{"compound": "magnesium chromium oxide (Mg2Cr2O7)", "system": "(110)-oriented slab, thickness ≈ 15 Å, indices referred to the ordered cell", "method": "HISS", "magnetic moment per atom [Bohr magnetons per atom]": 0.18}
{"compound": "Ni3Cu intermetallic", "space_group": "P4/mmm", "system": "(110)-oriented surface, 3.5 Å thick layer", "method": "HSE06", "remark": "doubtful: the run may have ended in a false, metastable or unconverged electronic or spin state", "magnetic moment per atom [Bohr magnetons per atom]": 0.59}
{"compound": "manganese aluminum boride (MnAlB)", "space_group": "C2/m", "system": "(010)-oriented surface, 8.7 Å thick layer", "method": "PBEsol", "magnetic moment per atom [Bohr magnetons per atom]": 0.25}
{"compound": "barium yttrium osmium oxide (Ba2YOsO6)", "space_group": "Fm-3m", "method": "OFR2", "remark": "not the ground state", "magnetic moment per atom [Bohr magnetons per atom]": 0.30}